crystal	space group	case	theory	yellowness b*	chroma C*	share of sunlight that a flat surface absorbs [%]	transmittance of daylight through a film 10 nm thick [%]	width of the hyperbolic range of photon energy [eV]	contrast of the reflectance between polarisations at 633 nm [points]
B2 TiCo	Pm-3m	wavelength: 633, thickness: 10	r²SCAN	-6	6	49	21	0.00	0
hexagonal FeN$_{2}$W	P6$_{3}$/mmc	wavelength: 633, thickness: 10	r²SCAN	-4	4	62	49	0.48	14